Simulation summary

With r2SCAN, we obtain for Cr_W in trirutile WV₂O₆ (1 out of 4) a substitutional energy of -0.23 eV.
With HISS, we obtain for the (101̄0) facet of beta1-K₂UF₆ (thickness t = 5.7 Å) an ionisation energy of 6.00 eV.
Calculations on Cr_Si (site 1 of 2) in Pt₂Si (P31m) (1 out of 9) with r2SCAN yield a D(E) averaged from about 0.4 eV below to about 0.4 eV above EF of 0.313 states/eV per atom, a spin polarization near the Fermi level of 28.70 %, a M_tot per cell of 3.142 μB and a largest on-site spin moment of 2.994 μB.
Calculations on ZnCd₃Si₄As₈ (C2) with r2SCAN yield an E_f of -0.21 eV per atom.
Calculations on Ga₃Al₂AsP₃Sb (C2) with r2SCAN (remark: doubtful) yield a hole conductivity effective mass (directional harmonic mean) of 0.248 m0.
Calculations on BeAg₂SiTeSe₃ (P1) with HSE06 yield a calculated band-gap energy of 2.30 eV.
Calculations on Ga₅Al₃As₄Sb₄ (Cm) with HSE06 yield a calculated widest DOS gap near the Fermi level EF of 0.801 eV and a calculated energy gap between occupied and unoccupied states of 0.801 eV.
Calculations on a (100) slab of Rb₂AuCuTe₂ (thickness ≈ 8 Å, indices referred to the ordered cell) with HSE06 yield a fraction of incident light absorbed by the unsupported film at 193 nm of 12.59 %.
Calculations on hexagonal Y₂O₃ (P3̄m1) with HSE06 yield a calculated widest DOS gap near the Fermi level EF of 5.765 eV and a calculated energy gap between occupied and unoccupied states of 5.765 eV. When Y2O3 (Ia-3) is measured, the band gap is 5.6 eV (approximate).
Calculations on YNi₃Al₂ (Cmmm) with PBEsol yield a D(E) averaged from about 0.4 eV below to about 0.4 eV above EF of 0.721 states/eV per atom.
With SOGGA, we obtain for the (101̄0) facet of Y₃NiGa₃Sn₂ (P6̄2m) (thickness t = 18.7 Å) a D(E) averaged from about 0.2 eV below to about 0.2 eV above EF of 0.490 states/eV per atom.
Calculations on the (110) facet of ordered YGa₀.₂Al₀.₈ (P4/mmm) (thickness t = 7.5 Å) with r2SCAN+SOC yield a calculated band-gap energy of 0.00 eV.
Calculations on neutral V_Se (4-fold site) in InGaSe₃ (C2/m) (30-site supercell, all Δμ = 0 relative to the elemental phases) with LDA (remark: doubtful: it includes the strain energy of another functional's geometry) yield a formation energy E_f of 1.94 eV.
With r2SCAN, we obtain for Ag₂CdSiSeTe₃ (Cm) a cell volume per atom of 30.0 Å^3/atom.
Calculations on the (100) facet of La₂Mn₂O₃Se₂ (I4/mmm) (thickness t = 4.0 Å) with PBEsol (remark: not the ground state) yield an average nearest-neighbor distance of 2.289 angstrom, a z_max − z_min of the slab's atomic positions of 4.163 angstrom and a minimum distance between any two atoms of 2.020 angstrom.
With HSEsol, we obtain for the (001) surface of RbO4I (I41/a) (12.9 Å film) a calculated band-gap energy of 4.71 eV.
Calculations on the (001) surface of Ti8Al (I4/mmm) (5.9 Å film) with HSE06 (remark: doubtful: it includes the strain energy of another functional's geometry) yield a specific surface energy of 1.86 J m-2.
With r2SCAN, we obtain for a neutral Al-on-Cu antisite (next to 4 Al, 1 Cu and 3 Ni) in Ni3Cu3Al2 (R3m) (32-atom cell) a D(E) averaged from about 0.4 eV below to about 0.4 eV above EF of 0.482 states/eV per atom.
Calculations on Pd substituting for Cu in Sc4Rh2AuCu (R-3m) (1 in 4) with HISS yield a D(E) averaged from about 0.4 eV below to about 0.4 eV above EF of 0.423 states/eV per atom.
Calculations on the (110) surface of Pd8AgTe2 (C2/m) (7.8 Å film) with HSE06 yield an E_vac − EF of 4.64 eV.
Calculations on BaSr₂O₃ (Immm) with rigid-ion Morse (force field) yield a lowest q = 0 optical phonon frequency ν_opt (minus sign if imaginary) of 95.49 1/cm.
Calculations on the (110) facet of Ti₃MoCu₂ (P4/mmm) (thickness t = 4.4 Å) with HSE06 yield a calculated band-gap energy of 0.00 eV.
Calculations on the (010) surface of Y2ScN3 (Immm) (7.1 Å film) with r2SCAN yield an ionisation energy of 3.33 eV.
With SCAN, we obtain for Ba2Bi2LiAgS2Se4 (Amm2) a calculated band-gap energy of 1.56 eV.